Relaxed structures from a DFT study of randomly placed Rh atoms on Mo sites in Mo (Im-3m); 3.0 per 100 lattice sites

They can include metastable forms, forms that only their symmetry keeps from distorting, and reference structures, such as a clean host or a free molecule. Many lattices were held, and may come from another functional. Learned potentials proposed many of the starting structures, and made any amorphous part.

A periodic cell (194 Mo and 6 Rh atoms), relaxed in PBEsol with the lattice free:
200
Lattice="-3.1276 -6.2405 -12.4764 3.127 -12.4688 6.2323 -14.0362 -1.5538 4.6661" pbc="T T T"
Mo -4.708 -7.795 -10.914
Mo -6.262 -9.358 -9.366
Mo -3.124 -9.357 -9.361
Mo -6.247 -6.242 -9.361
Mo -3.12 -6.241 -9.362
Mo -10.91 -7.767 -7.854
Mo -1.56 -14.034 -7.802
Mo -4.685 -10.913 -7.798
Mo -1.566 -10.915 -7.816
Mo -14.064 -7.757 -7.791
Mo -7.808 -7.797 -7.803
Mo -4.68 -7.792 -7.809
Mo -1.563 -7.8 -7.8
Mo -4.687 -4.679 -7.8
Mo -7.794 -10.917 -7.749
Mo -12.486 -12.462 -6.256
Mo -9.374 -12.5 -6.264
Mo -6.221 -12.498 -6.266
Mo -15.597 -9.36 -6.255
Mo -12.474 -9.33 -6.292
Mo -9.387 -9.328 -6.271
Mo -6.223 -9.335 -6.267
Mo -6.249 -15.596 -6.244
Mo -3.128 -15.593 -6.243
Mo -3.12 -12.473 -6.244
Mo -3.122 -9.358 -6.241
Mo -12.476 -6.187 -6.244
Mo -9.358 -6.231 -6.233
Mo -6.246 -6.239 -6.241
Mo -3.124 -6.237 -6.239
Mo -7.802 -17.18 -4.707
Mo -4.688 -17.153 -4.687
Mo -1.56 -17.149 -4.687
Mo -14.041 -14.026 -4.693
Mo -10.921 -14.029 -4.697
Mo -7.804 -14.001 -4.692
Mo -4.684 -14.031 -4.687
Mo -1.546 -14.03 -4.685
Mo -14.026 -10.91 -4.691
Mo -10.873 -10.915 -4.689
Rh -7.813 -10.916 -4.692
Mo -4.733 -10.913 -4.668
Mo -1.574 -10.915 -4.686
Mo -14.037 -7.796 -4.697
Mo -10.926 -7.797 -4.707
Mo -7.806 -7.843 -4.688
Mo -4.685 -7.796 -4.685
Mo -1.569 -7.804 -4.687
Mo -7.802 -4.673 -4.683
Mo -4.683 -4.675 -4.683
Mo -1.559 -4.678 -4.68
Mo -9.385 -18.745 -3.108
Mo -6.214 -18.697 -3.097
Mo -12.473 -15.592 -3.134
Mo -9.354 -15.607 -3.085
Mo -6.243 -15.588 -3.128
Mo -3.124 -15.587 -3.129
Mo 0 -15.587 -3.126
Mo -12.489 -12.464 -3.144
Mo -9.38 -12.496 -3.103
Mo -6.214 -12.482 -3.114
Mo -3.123 -12.47 -3.128
Mo -0.002 -12.472 -3.126
Mo -12.478 -9.353 -3.149
Mo -3.119 -9.356 -3.125
Mo -9.378 -9.332 -3.109
Mo -6.214 -9.334 -3.107
Mo -15.607 -6.24 -3.127
Mo -12.478 -6.235 -3.114
Mo -9.352 -6.24 -3.119
Mo -6.241 -6.234 -3.124
Mo -3.124 -6.238 -3.122
Mo -6.245 -3.119 -3.121
Mo -3.124 -3.119 -3.119
Mo -10.939 -17.159 -1.588
Mo -7.773 -17.171 -1.597
Mo -14.04 -17.145 -1.578
Mo -4.67 -17.14 -1.56
Mo -14.038 -14.027 -1.574
Mo -10.944 -14.011 -1.591
Mo -7.78 -14.011 -1.602
Mo -4.671 -14.037 -1.555
Mo -1.55 -14.038 -1.575
Mo -14.035 -10.91 -1.573
Mo -10.915 -10.906 -1.571
Mo -7.801 -10.908 -1.618
Mo -1.563 -10.914 -1.565
Mo -14.037 -7.791 -1.577
Mo -10.928 -7.783 -1.568
Mo -7.81 -7.785 -1.573
Mo -4.675 -7.79 -1.559
Mo -1.55 -7.784 -1.57
Mo -14.036 -4.672 -1.572
Mo -10.927 -4.678 -1.581
Mo -7.806 -4.674 -1.564
Mo -4.66 -4.682 -1.568
Mo -1.505 -4.675 -1.563
Mo -1.543 -1.563 -1.56
Mo -4.685 -10.916 -1.515
Mo -12.479 -18.698 -0.012
Mo -12.427 -15.586 -0.018
Rh -9.351 -15.573 -0.025
Mo -6.286 -15.588 -0.009
Mo -3.131 -15.588 -0.006
Mo 0.006 -15.587 -0.006
Mo -12.473 -12.468 -0.016
Mo -9.355 -12.516 -0.008
Mo -6.265 -12.495 -0.032
Mo -3.097 -12.49 -0.028
Mo 0.008 -12.472 -0.006
Mo -12.477 -9.353 -0.017
Mo -9.351 -9.378 -0.015
Mo 0.003 -9.356 -0.003
Mo -6.261 -9.33 -0.026
Mo -3.097 -9.329 -0.033
Mo -0.023 -6.258 0.02
Mo -12.484 -6.242 0.031
Mo -9.356 -6.239 -0.005
Mo -6.234 -6.239 -0.011
Mo -3.123 -6.229 -0.002
Mo -6.221 -3.154 -0.022
Mo -9.369 -3.127 0.032
Mo -3.124 -3.117 -0.002
Mo -0.017 -3.092 0.014
Mo -1.56 -14.027 1.55
Mo 1.557 -14.021 1.548
Mo -14.033 -10.914 1.544
Mo -10.901 -10.907 1.544
Mo -7.749 -10.902 1.531
Rh -4.68 -10.914 1.546
Mo -14.059 -7.812 1.522
Mo -10.891 -7.809 1.527
Mo -7.795 -7.773 1.549
Mo -10.917 -4.668 1.466
Mo -14.054 -4.647 1.524
Mo -7.781 -4.637 1.53
Rh -7.751 -1.497 1.511
Mo -10.932 -17.167 1.565
Mo -7.774 -17.167 1.563
Mo -10.938 -14.006 1.567
Mo -7.769 -14.001 1.574
Mo -4.675 -13.978 1.566
Mo -1.608 -10.911 1.55
Mo 1.548 -10.912 1.557
Mo -4.679 -7.843 1.553
Mo -1.566 -7.802 1.558
Mo -4.681 -4.689 1.572
Mo -1.562 -4.677 1.554
Mo -4.73 -1.561 1.557
Mo -12.469 -15.579 3.099
Mo -9.348 -15.584 3.054
Mo -6.229 -15.585 3.124
Mo -9.352 -12.464 3.104
Mo -6.247 -12.484 3.137
Mo -3.095 -12.493 3.135
Mo 0.007 -12.472 3.115
Mo -12.48 -12.441 3.11
Mo 0.006 -9.353 3.113
Mo -12.474 -9.296 3.103
Mo -9.359 -9.333 3.106
Mo -6.256 -9.328 3.139
Mo -3.097 -9.333 3.134
Rh -12.479 -6.235 3.111
Mo -9.403 -6.182 3.11
Mo -6.254 -6.229 3.106
Mo -3.124 -6.228 3.109
Mo 0.002 -6.232 3.115
Mo -12.424 -3.167 3.106
Mo -6.277 -3.142 3.133
Rh -9.394 -3.163 3.172
Mo -4.677 -10.911 4.622
Mo -10.907 -14.027 4.666
Mo -7.8 -14.036 4.678
Mo -4.676 -14.028 4.715
Mo -1.55 -14.033 4.682
Mo -10.914 -10.91 4.66
Mo -7.802 -10.903 4.653
Mo -1.547 -10.901 4.66
Mo 1.568 -10.913 4.672
Mo -10.893 -7.806 4.682
Mo -7.808 -7.791 4.662
Mo -4.679 -7.791 4.668
Mo -1.543 -7.789 4.671
Mo -10.914 -4.671 4.724
Mo -7.753 -4.697 4.689
Mo -14.034 -1.554 4.665
Mo -9.349 -15.583 6.208
Mo -9.362 -12.46 6.217
Mo 0.006 -12.472 6.229
Mo -6.271 -12.446 6.209
Mo -3.093 -12.447 6.21
Mo -12.472 -9.352 6.221
Mo -9.34 -9.353 6.233
Mo -6.229 -9.353 6.247
Mo -12.487 -6.242 6.183
Mo -10.893 -14.025 7.783
Mo -7.753 -14.005 7.768
Mo -10.911 -10.906 7.782
Mo -7.786 -10.907 7.788
Mo -9.353 -12.493 9.332

A periodic cell (194 Mo and 6 Rh atoms), relaxed in PBEsol with the lattice free:
200
Lattice="0.0059 -6.2301 -12.4706 -12.4708 -6.2299 3.1235 -6.2442 12.4796 -6.2422" pbc="T T T"
Mo -6.24 6.248 -18.665
Mo -7.817 4.67 -17.173
Mo -15.596 0.02 -15.587
Mo -12.484 0.027 -15.58
Mo -6.247 0.059 -15.606
Mo -12.474 3.139 -15.591
Mo -9.35 3.129 -15.588
Mo -6.233 3.177 -15.594
Rh -6.236 6.245 -15.579
Mo -17.13 1.6 -14.051
Mo -17.13 -1.558 -14.044
Mo -7.744 -1.55 -14.032
Rh -4.701 -1.55 -14.046
Mo -14.023 -1.544 -14.034
Mo -10.883 -1.54 -14.028
Mo -4.679 1.524 -14.033
Mo -14.03 1.575 -14.03
Mo -10.907 1.572 -14.031
Mo -7.793 1.567 -14.015
Mo -10.919 4.69 -14.035
Mo -7.822 4.663 -14.013
Mo -4.66 4.653 -14.015
Mo -9.346 -6.217 -12.47
Mo -15.591 -3.101 -12.468
Mo -12.473 -3.106 -12.469
Mo -3.104 -3.122 -12.461
Mo -15.641 0.014 -12.472
Mo -12.497 0.02 -12.476
Mo -9.356 0.009 -12.471
Mo -6.251 0.035 -12.454
Mo -15.597 3.132 -12.474
Mo -12.476 3.131 -12.472
Mo -6.234 3.129 -12.474
Mo -9.351 6.248 -12.476
Mo -6.234 6.245 -12.522
Mo -6.242 9.36 -12.477
Mo -9.354 -3.103 -12.442
Mo -6.263 -3.136 -12.444
Mo -3.098 0.031 -12.449
Mo -9.361 3.12 -12.447
Mo -4.663 -1.562 -10.971
Mo -14.074 -7.781 -10.907
Mo -10.925 -7.783 -10.906
Mo -7.794 -7.788 -10.907
Mo -4.672 -7.787 -10.907
Mo -14.032 -4.664 -10.929
Mo -10.934 -4.682 -10.931
Mo -7.777 -4.688 -10.925
Mo -4.673 -4.668 -10.913
Mo -1.568 -4.656 -10.93
Mo -14.03 -1.547 -10.914
Mo -10.935 -1.535 -10.938
Mo -7.764 -1.513 -10.932
Mo -17.125 1.601 -10.891
Mo -14.028 1.571 -10.896
Mo -10.909 1.576 -10.908
Mo -7.806 1.581 -10.857
Mo -4.687 1.565 -10.911
Mo -14.038 4.691 -10.917
Mo -10.921 4.696 -10.924
Mo -7.8 4.69 -10.913
Mo -4.679 4.686 -10.928
Mo -7.799 7.801 -10.914
Mo -9.342 -9.322 -9.356
Mo -12.467 -6.22 -9.353
Mo -9.347 -6.177 -9.355
Mo -6.216 -6.222 -9.354
Mo -3.064 -6.229 -9.353
Rh -9.335 -3.107 -9.354
Mo -3.133 -3.111 -9.353
Mo -9.394 -0.068 -9.377
Mo -15.591 0.016 -9.356
Mo -12.478 0.009 -9.356
Mo -6.22 -0.013 -9.37
Mo -3.124 0.008 -9.35
Mo -12.474 3.125 -9.353
Mo -3.121 3.122 -9.354
Mo -6.217 3.164 -9.373
Mo -9.354 6.241 -9.352
Mo -12.483 6.256 -9.36
Mo -6.234 6.251 -9.377
Mo -6.241 9.364 -9.356
Mo -12.467 -9.341 -9.347
Mo -15.567 -3.11 -9.343
Mo -12.425 -3.104 -9.349
Mo -6.287 -3.105 -9.347
Mo -15.588 3.139 -9.346
Mo -9.379 3.136 -9.318
Mo -14.023 -7.784 -7.794
Mo -10.908 -7.781 -7.792
Mo -7.794 -7.784 -7.791
Mo -14.026 -4.658 -7.789
Mo -10.93 -4.685 -7.775
Mo -7.772 -4.677 -7.768
Mo -4.675 -4.672 -7.798
Mo -1.575 -4.651 -7.774
Mo -4.679 -1.551 -7.817
Mo -1.555 -1.551 -7.8
Mo -14.032 -1.542 -7.793
Mo -10.928 -1.528 -7.775
Mo -7.775 -1.471 -7.77
Mo -10.876 1.548 -7.816
Rh -7.768 1.524 -7.85
Mo -17.148 1.575 -7.79
Mo -4.731 1.567 -7.797
Mo -7.779 4.649 -7.817
Mo -17.163 4.699 -7.806
Mo -14.035 4.686 -7.795
Mo -10.926 4.707 -7.842
Mo -4.68 4.685 -7.779
Mo -10.914 7.803 -7.799
Mo -7.783 7.788 -7.799
Mo -14.015 1.573 -7.746
Mo -9.35 -3.093 -6.286
Mo -15.613 -0.01 -6.257
Mo -12.454 0 -6.253
Mo -15.601 3.149 -6.255
Mo -12.392 3.154 -6.263
Mo -12.473 -9.39 -6.23
Mo -12.481 -6.243 -6.227
Mo -9.352 -6.222 -6.236
Mo -6.225 -6.234 -6.228
Mo -12.469 -3.107 -6.234
Mo -6.238 -3.107 -6.238
Mo -3.123 -3.103 -6.231
Mo -9.377 0.044 -6.211
Mo -6.216 -0.001 -6.19
Mo -3.124 0.009 -6.234
Mo -6.273 3.144 -6.217
Mo -3.14 3.123 -6.24
Rh -9.395 3.172 -6.175
Mo -15.594 6.249 -6.235
Mo -12.473 6.243 -6.235
Mo -9.357 6.195 -6.233
Mo -6.241 6.238 -6.244
Mo -9.364 9.339 -6.245
Mo -6.241 9.358 -6.239
Mo -10.908 -7.781 -4.676
Mo -10.913 -4.667 -4.676
Mo -7.794 -4.669 -4.677
Mo -4.671 -4.672 -4.677
Mo -14.047 -4.649 -4.674
Mo -10.919 -1.559 -4.672
Mo -7.801 -1.551 -4.678
Mo -4.67 -1.564 -4.674
Mo -1.557 -1.559 -4.679
Mo -14.029 -1.501 -4.679
Mo -10.988 1.527 -4.659
Mo -7.798 1.538 -4.724
Mo -17.106 1.572 -4.673
Rh -14.027 1.579 -4.675
Mo -4.683 1.567 -4.68
Mo -14.032 4.639 -4.681
Mo -17.15 4.688 -4.681
Mo -10.937 4.701 -4.659
Mo -7.756 4.703 -4.655
Mo -14.038 7.788 -4.68
Mo -10.917 7.802 -4.68
Mo -7.805 7.806 -4.685
Mo -4.68 7.798 -4.683
Mo -4.683 4.681 -4.62
Mo -12.473 -6.227 -3.112
Mo -9.35 -6.228 -3.112
Mo -12.481 -3.109 -3.116
Mo -9.358 -3.109 -3.136
Mo -6.237 -3.114 -3.118
Mo -3.115 -3.116 -3.113
Mo -15.613 -0.015 -3.099
Mo -12.46 -0.018 -3.089
Mo -9.35 0.013 -3.121
Mo -6.23 -0.001 -3.11
Mo -3.118 0.006 -3.117
Mo -15.611 3.145 -3.101
Mo -9.355 3.125 -3.15
Mo -6.261 3.097 -3.145
Mo -3.103 3.102 -3.146
Mo -12.448 3.153 -3.102
Mo -9.36 6.238 -3.122
Mo -14.024 -4.675 -1.563
Mo -10.912 -4.67 -1.556
Mo -7.793 -4.669 -1.553
Mo -7.796 -1.551 -1.558
Mo -1.555 -1.56 -1.558
Mo -14.033 -1.549 -1.556
Mo -4.674 -1.544 -1.555
Mo -14.024 1.581 -1.61
Mo -10.912 1.567 -1.562
Mo -7.8 1.568 -1.578
Mo -4.683 1.608 -1.56
Mo -1.562 1.562 -1.56
Mo -10.904 -1.558 -1.549
Mo -12.472 -6.226 0.023
Mo -12.477 -3.108 0.003
Mo -9.353 -3.109 0.001
Mo -6.232 -3.116 0.002
Mo -15.57 0.032 -0.012
Mo -12.478 -0.001 -0.005
Mo -6.23 -0.005 -0.006
Mo -3.117 -0.002 0.004
Mo -10.911 -4.672 1.564

A periodic cell (194 Mo and 6 Rh atoms), relaxed in PBEsol with the lattice free:
200
Lattice="-0.001 12.468 6.2362 -0.0014 6.2327 -12.4694 -15.6089 0.0018 -0.0009" pbc="T T T"
Mo -14.051 7.792 -10.911
Mo -10.926 7.791 -10.908
Mo -7.803 7.787 -10.908
Mo -4.681 7.79 -10.908
Mo -1.564 7.809 -10.908
Mo -12.494 6.243 -9.358
Mo -9.369 6.227 -9.351
Mo -6.234 6.222 -9.362
Mo -3.121 6.176 -9.354
Mo -0.008 6.231 -9.353
Mo -6.243 9.349 -9.353
Mo -3.122 9.332 -9.372
Mo -12.491 9.357 -9.352
Mo -9.366 9.351 -9.356
Mo -0.004 9.351 -9.353
Mo -3.15 12.447 -9.33
Mo -15.588 12.454 -9.333
Mo -6.249 12.469 -9.338
Mo -14.054 4.673 -7.79
Mo -10.952 4.691 -7.82
Mo -7.781 4.683 -7.814
Mo -4.702 4.688 -7.773
Mo -1.544 4.692 -7.768
Mo -14.048 7.788 -7.794
Mo -10.925 7.792 -7.79
Mo -7.806 7.786 -7.793
Mo -4.685 7.786 -7.792
Mo -1.565 7.792 -7.79
Mo -14.043 10.901 -7.786
Mo -10.923 10.911 -7.786
Mo -7.805 10.907 -7.794
Mo -4.688 10.899 -7.788
Mo -1.566 10.914 -7.791
Mo -14.06 14.021 -7.784
Mo -10.924 14.03 -7.793
Mo -7.796 14.019 -7.782
Mo -4.68 14.023 -7.798
Mo -1.568 14.026 -7.844
Mo -15.601 3.118 -6.235
Mo -12.436 3.12 -6.233
Rh -9.39 3.137 -6.213
Mo -3.129 3.125 -6.227
Mo -15.598 6.249 -6.236
Mo -12.484 6.233 -6.232
Mo -9.371 6.177 -6.235
Mo -6.262 6.242 -6.236
Mo -3.123 6.23 -6.237
Mo -9.374 9.327 -6.243
Mo -3.116 9.345 -6.246
Mo -12.487 9.354 -6.234
Mo -6.242 9.352 -6.233
Mo -0.003 9.355 -6.234
Mo -15.608 12.466 -6.24
Mo -12.487 12.472 -6.239
Mo -9.365 12.465 -6.234
Mo -6.25 12.46 -6.195
Mo -3.125 12.473 -6.23
Mo -12.488 15.586 -6.237
Mo -9.374 15.591 -6.223
Mo -6.242 15.579 -6.235
Mo -3.115 15.592 -6.191
Mo -0.003 15.583 -6.236
Mo -14.054 4.67 -4.679
Mo -7.783 4.69 -4.657
Mo -4.704 4.689 -4.702
Mo -1.544 4.69 -4.697
Mo -14.049 7.789 -4.677
Mo -10.925 7.795 -4.675
Mo -7.803 7.787 -4.679
Mo -4.683 7.784 -4.676
Mo -1.568 7.79 -4.657
Mo -14.05 10.913 -4.672
Mo -10.927 10.913 -4.657
Mo -7.83 10.885 -4.697
Mo -4.657 10.883 -4.698
Mo -1.561 10.909 -4.673
Mo -14.046 14.029 -4.67
Mo -10.927 14.027 -4.672
Mo -7.827 14.048 -4.687
Mo -4.685 14.025 -4.727
Mo -1.544 14.003 -4.713
Mo -14.047 17.142 -4.67
Mo -10.925 17.139 -4.693
Mo -7.808 17.139 -4.673
Mo -4.707 17.159 -4.693
Mo -1.54 17.167 -4.7
Mo -10.957 4.688 -4.647
Mo -9.355 3.123 -3.174
Mo -12.501 3.119 -3.119
Mo -6.202 3.12 -3.12
Rh -3.119 3.128 -3.123
Mo -0.052 3.117 -3.117
Mo -12.495 6.245 -3.106
Mo -9.369 6.236 -3.118
Mo -3.123 6.186 -3.121
Mo -0.006 6.232 -3.118
Mo -6.235 6.256 -3.107
Mo -12.488 9.353 -3.114
Mo -9.362 9.357 -3.118
Mo -6.243 9.402 -3.114
Mo -3.124 9.353 -3.119
Mo -0.002 9.351 -3.115
Rh -6.251 12.441 -3.126
Mo -12.481 12.462 -3.125
Mo -9.321 12.468 -3.118
Mo -3.171 12.517 -3.115
Mo -0.02 12.469 -3.113
Mo -6.196 15.531 -3.119
Mo -12.5 15.586 -3.115
Mo -9.353 15.582 -3.061
Rh -3.112 15.596 -3.115
Mo -0.055 15.582 -3.117
Mo -14.055 1.57 -1.555
Mo -10.923 1.558 -1.56
Mo -7.799 1.568 -1.555
Mo -14.039 4.666 -1.569
Mo -10.926 4.676 -1.553
Mo -7.808 4.672 -1.562
Mo -14.059 7.785 -1.564
Mo -10.923 7.795 -1.557
Mo -7.798 7.782 -1.568
Mo -4.68 7.794 -1.561
Mo -14.04 10.923 -1.563
Mo -1.564 10.909 -1.557
Mo -14.059 14.04 -1.564
Mo -10.947 13.998 -1.578
Mo -7.793 14.032 -1.562
Mo -4.702 1.536 -1.542
Mo -1.542 1.537 -1.538
Mo -4.711 4.686 -1.548
Mo -1.535 4.702 -1.528
Mo -1.567 7.795 -1.511
Mo -10.925 10.909 -1.503
Mo -7.835 10.883 -1.528
Mo -4.666 10.902 -1.546
Mo -4.683 14.031 -1.496
Mo -1.55 14.003 -1.536
Mo -12.483 0.001 -0.001
Mo -9.369 0.001 -0.002
Mo -12.485 3.12 0
Mo -9.365 3.118 -0.02
Mo -6.24 3.122 -0.001
Mo -3.124 3.114 -0.049
Mo -0.005 3.118 0.001
Mo -15.584 6.227 -0.012
Mo -12.486 6.238 0.005
Mo -9.366 6.237 0.001
Mo -6.253 6.245 0.013
Mo -3.15 6.208 -0.027
Mo -12.509 9.335 -0.02
Mo -9.351 9.343 -0.014
Mo -15.592 9.373 -0.02
Mo -6.244 9.354 0.001
Mo -3.142 9.368 -0.013
Mo -15.6 12.457 0.002
Mo -12.508 12.493 -0.019
Mo -6.257 12.45 -0.047
Mo -3.127 12.474 0.001
Mo -9.342 12.565 -0.024
Mo -6.293 15.581 0.001
Rh -10.915 10.918 1.544
Mo -4.701 14.01 1.54
Mo -1.546 13.988 1.537
Mo -14.052 4.678 1.556
Mo -10.926 4.693 1.563
Mo -7.804 4.674 1.557
Mo -4.68 4.675 1.559
Mo -1.562 4.725 1.564
Mo -14.093 7.796 1.56
Mo -10.936 7.847 1.557
Mo -7.792 7.795 1.558
Mo -4.633 7.793 1.556
Rh -1.565 7.781 1.559
Mo -14.006 10.915 1.559
Mo -7.852 10.914 1.561
Mo -4.694 10.912 1.558
Mo -1.553 10.859 1.557
Mo -10.954 13.948 1.584
Mo -14.054 14.029 1.553
Mo -7.781 14.007 1.576
Mo -12.481 6.241 3.113
Mo -9.368 6.237 3.117
Mo -12.508 9.336 3.13
Mo -9.341 9.333 3.136
Mo -15.59 9.375 3.134
Mo -6.244 9.351 3.115
Mo -12.514 12.479 3.144
Mo -9.344 12.496 3.135
Mo -6.234 12.46 3.106
Mo -3.12 12.524 3.115
Mo -0.008 12.468 3.117
Mo -3.143 9.392 3.155
Mo -10.922 10.912 4.623
Mo -14.04 10.919 4.684
Mo -7.805 10.91 4.676
Mo -4.689 10.914 4.682
Mo -1.565 10.905 4.671
Mo -15.597 12.468 6.233
Mo -6.261 12.466 6.23
Mo -3.121 12.467 6.233
